Calculated properties

Formula & Space group & Functional & Formation enthalpy [eV atom⁻¹] \\
\hline
O4 Pt1 Ti1 & I4₁md & SevenNet-l3i5 (machine-learned potential) & -1.7 \\